Calculated properties

RPBE run on interstitial O at the 31° (5̄ 3̄ 4)/(3̄ 2 1) asymmetric grain boundary in θ-CuAl₂, site 12 of 88, sorted from most to least stable with an ML potential, 0.91 solute atoms nm⁻² (remark: not checked against measurements) finished: segregation energy E_seg referenced to the lowest-energy site in bulk CuAl₂ (negative = favorable) = 0.19 eV